1. bilayer of WSSe (S-W-Se from the bottom) on MoSe2 sliding from AbA BcB to AbA CaC stacking, bottom-up stacking notation, uppercase anions, strained into a commensurate 1×1 cell: DFT (LDA) (remark: not checked against measurements) peak interlayer shear stress (out of AbA BcB stacking) 700 MPa
2. antiparallel bilayer PtSe2 sliding from AbC AcB to AbC BaC stacking, under +4% biaxial strain, stacking listed bottom to top, anions in uppercase: r²SCAN+rVV10 (remark: not checked against measurements) maximum shear stress along the interlayer sliding path 560 MPa, second-order 2D elastic constant C11 of a single sheet 71.5 N/m, second-order 2D elastic constant C12 of a single sheet 12.3 N/m
3. 2L BN (parallel stacking, Ab Bc → Ab Ca sliding), under -1% biaxial strain, stacking listed bottom to top, anions in uppercase: r²SCAN+rVV10 (remark: not checked against measurements) maximum shear stress along the interlayer sliding path 285 MPa, second-order 2D elastic constant C11 of a single sheet 324.7 N/m, second-order 2D elastic constant C12 of a single sheet 77.5 N/m
4. bilayer of GaSe-type In2SSe (Se-In-In-S from the bottom) on InSe sliding from AbbA BccB to AbbA CaaC stacking, bottom-up stacking notation, uppercase anions, strained into a commensurate 1×1 cell: DFT (LDA) (remark: not checked against measurements) peak interlayer shear stress (out of AbbA CaaC stacking) 342 MPa